Calculated properties

TiF2 (space group R3m) was studied in DFT (LDA), where its computed minimum direct band gap equals 1.347 eV.

Within DFT-r2SCAN, YScPdZn intermetallic (space group Amm2) is found to have a volumetric mass density of 6.065 g/cm3, an avg. NN distance rNN of 2.794 angstrom, a lattice constant a of 4.444 angstrom, a length of lattice vector b of 3.621 angstrom, a length of lattice vector c of 10.40 angstrom and an average distance from the Zn site to its 9 nearest neighbors of 2.890 angstrom.

ordered HfSe1.5Te0.5 (space group Cm) was studied in rVV10, where its cell volume per atom equals 27.4 Å³ per atom.

Within DFT-PBEsol, SbInTe3 (space group P21/m) is found to have an average distance from the Te site to the atoms in its nearest-neighbour shell of 3.023 angstrom.

In3GaP2Sb2 (space group R3m) (+3.6% biaxial strain in the (0001) plane, other dimensions held) was studied in DFT-r2SCAN (remark: without LO-TO splitting), where its highest phonon wavenumber at q = 0 (without LO–TO splitting) equals 323 cm-1.

Within DFT-PBEsol, Y4AsP2Se (space group P2/m) is found to have a cell volume per atom of 22.7 Å³ per atom.

strontium silver zinc silicide (SrAgZn2Si2) (space group P-3m1) was studied in DFT-HSE06, where its average DOS within approximately ±0.2 eV of the Fermi level equals 0.370 states/eV per atom.

Within HISS, ordered Mg2.5Cd0.5Zn2Sn (space group I4/mmm) is found to have an average DOS within approximately ±0.4 eV of the Fermi level of 0.299 states/eV per atom.

Nb4VGe (space group Amm2) was studied in OFR2, where its average DOS within approximately ±0.4 eV of the Fermi level equals 0.958 states/eV per atom.

V2Ag intermetallic (space group Fmmm) was studied in vdW-DF2, where its average DOS within approximately ±0.2 eV of the Fermi level equals 0.923 states/eV per atom, its mean Fermi velocity ⟨vF⟩ equals 2.887 10⁵ m/s, its direction-averaged Drude plasma frequency equals 4.544 eV and its orientation-averaged ρλ product equals 9.731 10⁻¹⁶ Ω m².

yttrium scandium tungsten oxide (YSc5WO12) (space group P1) was studied in DFT-r2SCAN, where its cell volume per atom equals 11.7 Å³ per atom.

Within DFT-PBEsol, Ca4PbTeSe4 (space group I4/m) is found to have a stiffness matrix element C13 of 15.87 GPa, a stiffness matrix element C33 of 116.9 GPa, a stiffness matrix element C44 of 21.14 GPa, a Poisson's ratio (Voigt–Reuss–Hill average) of 0.249, a speed of sound (longitudinal, polycrystalline) of 4.262 km s⁻¹ and a vt (polycrystal) of 2.465 km s⁻¹.